Calculated properties

| crystal | case | functional | remark | result |
|---|---|---|---|---|
| layered hexagonal (held flat) AlN with Ca on 8.33% of the cation sites and Hf on 8.33% of the cation sites | clamped to the wurtzite phase's (0001) plane at -2% biaxial strain, one quasi-random Al40Ca4Hf4N48 cell | HSE06 on r2SCAN+rVV10 geometries | this method missed its lab check | calculated band gap (counting any defect levels) 3.15 eV |
| 8-formula-unit SrTiO3 perovskite supercell with 4 Ba substituted for Sr and 4 Hf for Ti | one SQS, stress-free, space group Cc | HSE06 on r2SCAN+rVV10 geometries | not checked against measurements | calculated band gap 4.23 eV |
| heterostructure of monolayer PtSe2 on polar monolayer CuBiP2S6 | √3×√3 on 1×1, 30° twist, polar layer lattice-matched by strain, its polarization P directed toward PtSe2, contact at its Cu-side surface | rev-vdW-DF2 | not checked against measurements | calculated band gap 1.15 eV |
| polar orthorhombic (Pca21) ZrO2 with Ge on 6.25% of the cation sites and Ce on 6.25% of the cation sites | stress-free, one quasi-random Zr28Ge2Ce2O64 cell | HSE06 on r2SCAN+rVV10 geometries | not checked against measurements | calculated band gap (counting any defect levels) 3.99 eV |
| polar orthorhombic (Pca21) ZrO2 with Zn on 6.25% of the cation sites and W on 6.25% of the cation sites | stress-free, one quasi-random Zr28Zn2W2O64 cell, uniform polarization reversal with the polar and spacer layers swapping roles | HSE06 on r2SCAN+rVV10 geometries | the band's highest image may be no saddle; another path to the same state is lower | calculated band gap (at the transition state) 4.23 eV |
| polar o-HfO2 with 6.25% of the cations replaced by Lu and 1.56% of the O sites left vacant as compensation | biaxially strained (-2%) (001) film, single Hf30Lu2O63 SQS, coherent polarization reversal by exchange of the polar and nonpolar spacer layers | HSE06 on r2SCAN+rVV10 geometries | - | calculated band gap (at the transition state) 5.40 eV |
| strontium and silicon co-doped zinc blende GaN, 4.17 at.% Sr and 4.17 at.% Si on the cation sublattice | cell and ions relaxed to zero stress, single Ga44Sr2Si2N48 SQS cell | DFT (r2SCAN) | the same calculation in HSE06 missed its lab check | calculated band gap (counting any defect levels) 1.38 eV |
| polar o-Hf0.5Zr0.5O2 with 3.12% of the cations replaced by Sr and 1.56% of the O sites left vacant as compensation | (111)-oriented film at +3% epitaxial strain, biaxial, one Zr16Hf15SrO63 special quasirandom structure, uniform switching through the Pbcm phase, oxygen ions passing through the cation planes | HSE06 on r2SCAN+rVV10 geometries | - | calculated band gap (at the transition state) 4.95 eV |
| polar o-ZrO2 with 6.25% of the cations replaced by In and 1.56% of the O sites left vacant as compensation | (111)-oriented film at 0% epitaxial strain, biaxial, one Zr30In2O63 special quasirandom structure, uniform switching through the Pbcm phase, oxygen ions passing through the cation planes | HSE06 on r2SCAN+rVV10 geometries | - | calculated band gap (at the transition state) 4.83 eV |
| polar orthorhombic (Pca21) HfO2 with Y on 3.12% of the cation sites and H on 1.56% of the anion sites | stress-free, one quasi-random Hf31YO63H cell | hybrid DFT (HSE06) | not checked against measurements | calculated band gap (counting any defect levels) 6.01 eV |
| wurtzite AlN with Ca on 4.17% of the cation sites and Ge on 4.17% of the cation sites | stress-free, one quasi-random Al44Ca2Ge2N48 cell | HSE06 on r2SCAN+rVV10 geometries | this method missed its lab check | calculated band gap (counting any defect levels) 4.75 eV |
| polar orthorhombic (Pca21) HfO2 with Y on 6.25% of the cation sites and compensating vacancies on 1.56% of the O sites, with the dopants filling adjacent cation planes in turn, normal to the polar phase's c axis | stress-free, Hf30Y2O63 cell, uniform polarization reversal through the tetragonal structure | HSE06 on r2SCAN+rVV10 geometries | - | calculated band gap (at the transition state) 5.47 eV |